We ran r2SCAN shifted to the HSE06 gap on LiO2Y in Pnma and found that its onset of direct absorption at 1 per μm is 6.55 eV, its calculated onset above band gap is 0.20 eV, its onset of direct absorption at 10 per μm is 6.90 eV, its direct absorption at 589 nm is 0.00 per μm and its efficiency of an ideal solar cell 0.5 μm thick by direct absorption is 0.0 %.
We ran r2SCAN+rVV10 shifted to the HSE06 gap on CrP2RbS6Se in C2 and found that its onset of direct absorption at 1 per μm is 3.15 eV, its calculated onset above band gap is 0.08 eV, its onset of direct absorption at 10 per μm is 3.51 eV, its direct absorption at 589 nm is 0.00 per μm and its efficiency of an ideal solar cell 0.5 μm thick by direct absorption is 3.1 %.
We ran r2SCAN+rVV10 shifted to the HSE06 gap on C7H3AgN2O2S in P21/c and found that its onset of direct absorption at 1 per μm is 3.15 eV, its calculated onset above band gap is 0.16 eV, its onset of direct absorption at 10 per μm is 3.85 eV, its direct absorption at 589 nm is 0.00 per μm and its efficiency of an ideal solar cell 0.5 μm thick by direct absorption is 3.0 %.
We ran r2SCAN+rVV10 shifted to the HSE06 gap on F10Hg3O4STa2 in Fdd2 and found that its onset of direct absorption at 1 per μm is 3.66 eV, its calculated onset above band gap is 0.01 eV, its onset of direct absorption at 10 per μm is 3.68 eV, its direct absorption at 589 nm is 0.00 per μm and its efficiency of an ideal solar cell 0.5 μm thick by direct absorption is 0.7 %.
When CdCo2F8Zn in Cmmm is calculated with r2SCAN+U shifted to the HSE06 gap, the onset of direct absorption at 1 per μm is 5.85 eV, the calculated onset above band gap is 1.69 eV, the onset of direct absorption at 10 per μm is 6.88 eV, the direct absorption at 589 nm is 0.00 per μm and the efficiency of an ideal solar cell 0.5 μm thick by direct absorption is 0.0 %.
We ran r2SCAN+rVV10 shifted to the HSE06 gap on Br8CsSr2Y in P2/m and found that its onset of direct absorption at 1 per μm is 5.25 eV, its calculated onset above band gap is 0.47 eV, its onset of direct absorption at 10 per μm is 5.62 eV, its direct absorption at 589 nm is 0.00 per μm and its efficiency of an ideal solar cell 0.5 μm thick by direct absorption is 0.0 %.
We ran r2SCAN+U shifted to the HSE06 gap on K11LiMn4O16 in I-42m and found that its onset of direct absorption at 1 per μm is 3.82 eV, its calculated onset above band gap is 0.03 eV, its onset of direct absorption at 10 per μm is 3.83 eV, its direct absorption at 589 nm is 0.00 per μm and its efficiency of an ideal solar cell 0.5 μm thick by direct absorption is 0.2 %.
When Ho2Na3PrSe6 in C2/m is calculated with r2SCAN+rVV10 shifted to the HSE06 gap (remark: 4f levels left out), the onset of direct absorption at 1 per μm is 3.44 eV, the calculated onset above band gap is 0.85 eV, the onset of direct absorption at 10 per μm is 3.55 eV, the direct absorption at 589 nm is 0.00 per μm and the efficiency of an ideal solar cell 0.5 μm thick by direct absorption is 1.4 %.
We ran r2SCAN+rVV10 shifted to the HSE06 gap on Br7Cs3Sr2 in I4/mmm and found that its onset of direct absorption at 1 per μm is 5.60 eV, its calculated onset above band gap is 0.17 eV, its onset of direct absorption at 10 per μm is 6.55 eV, its direct absorption at 589 nm is 0.00 per μm and its efficiency of an ideal solar cell 0.5 μm thick by direct absorption is 0.0 %.
When O4RhTa in I41md is calculated with r2SCAN shifted to the HSE06 gap, the onset of direct absorption at 1 per μm is 2.91 eV, the calculated onset above band gap is 0.17 eV, the onset of direct absorption at 10 per μm is 3.29 eV, the direct absorption at 589 nm is 0.00 per μm and the efficiency of an ideal solar cell 0.5 μm thick by direct absorption is 5.5 %.
When KTl(BH4)2 in R-3m is calculated with r2SCAN shifted to the HSE06 gap+SOC, the onset of direct absorption at 1 per μm is 5.24 eV, the calculated onset above band gap is 0.15 eV, the onset of direct absorption at 10 per μm is 5.53 eV, the direct absorption at 589 nm is 0.00 per μm and the efficiency of an ideal solar cell 0.5 μm thick by direct absorption is 0.0 %.
We ran r2SCAN+U shifted to the HSE06 gap on Cr2F11RbSr2 in I4/mmm and found that its onset of direct absorption at 1 per μm is 6.89 eV, its calculated onset above band gap is 0.92 eV, its onset of direct absorption at 10 per μm is 6.92 eV, its direct absorption at 589 nm is 0.00 per μm and its efficiency of an ideal solar cell 0.5 μm thick by direct absorption is 0.0 %.